First-principles data

compound & functional & remark & breaking C-H bond distance at the TS [Å] & absolute value of the transition-state imaginary frequency, frozen slab [cm-1] & net charge on the adsorbate at the saddle point (Bader partitioning) [e] & change in forward activation energy on including zero-point energy [eV] \\
\hline
reaction cyclo[CH2CH2CH2CHCH]* → cyclo[CH2CH2CHCHCH]* + H* on Si-terminated hexagonal MoSi2(10-11) & rev-vdW-DF2 & a much lower path may exist & 1.40 & 798 & -0.58 & -0.19 \\